Calculated properties

1. one N atom replacing one O atom in a-InGaZnO4, charge -1, as a nitride ion, with N bonded to Ga at 1.88 Å, Zn at 2.02 Å, Zn at 2.03 Å, In at 2.13 Å: r2SCAN (remark: a learned potential made the glass) highest harmonic wavenumber of the defect's atoms, with the host held 652 cm-1, Bader charge of that N -1.57 e